Simulation summary

* Y₄ZnSi₃ (P4/mmm): mBEEF (remark: doubtful: it includes the strain energy of another functional's geometry) formation energy -0.43 eV/atom
* Al5As2Sb3 (R-3m), -1% biaxial strain in the (11-20) plane: r2SCAN c 49.31 Å, volumetric mass density 5.119 g/cm³, average nearest-neighbor distance 2.698 Å, distance from antimony to the closest atom in its first coordination shell 2.808 Å, maximum first-shell Sb–neighbour separation r_max 2.892 Å, strain perpendicular to the (112̄0) plane 0.996 %
* Ta₅NbC₄ (P4/m), under an applied pressure of 3 GPa: LDA+SOC DOS near EF (about ±0.2 eV) 0.413 states/eV per atom
* Rb₂In₄IClBr₄ (Cmmm): mBEEF orientationally averaged effective hole mass (harmonic average) 0.673 m₀
* Y₃FeSb (Pm3̄m): PBEsol (remark: without LO-TO splitting) highest-frequency Γ mode without LO–TO splitting 177 cm-1
* Fr2Li3Br5 (C2/m): PET-MAD-S 1.6+D3(BJ) (machine-learned potential) Debye temperature derived from elastic moduli 141.9 K
* C (Fd3̄m), uniaxial strain ε = -2.4% along [111]: r2SCAN (remark: without LO-TO splitting) highest-frequency Γ mode without LO–TO splitting 1397 cm-1; vs experiment: unstrained C (diamond, Fd-3m): highest zone-centre phonon 1332 cm⁻¹ (single crystal, T2g, Raman)
* Nb2Pt (P4/nmm): MS-PBEl computed band gap 0.00 eV; vs experiment: Nb2Pt (P42/mnm): band gap 0 eV (a metal, no gap)